hybrid DFT (HSE06) gives α-FePO4 a magnetic moment of 0.0 μB per atom. DFT (r2SCAN) predicts that a RuWO4(110) slab (P-42_1m) has an ionisation energy of 5.1 eV. r2SCAN+D4 gives a chalcopyrite ZnGeSb2(100) slab a surface energy of 0.7 J/m². DFT (r2SCAN) gives a CaY2O4(111) slab (Fd-3m) a surface energy of 1.6 J/m².